Calculated properties

Task: estimate the PBEsol on r²SCAN+rVV10 geometries result for an unsupported (001) thin film of brookite-phase TiO₂ with 6 cation layers (planes indexed using lattice constants 9.2, 5.4, 5.1 Å, after adsorption of 3 H₂O on each face of the 50 Å² cell) (remark: not checked against measurements; these methods wrongly put other TiO2 phases below rutile).
Answer: energy relative to the bulk rutile (P42/mnm) phase and free H2O at 0 K -52.5 meV per cation and energy of the crystal that it was cut from relative to the bulk rutile (P42/mnm) phase -41.9 meV per cation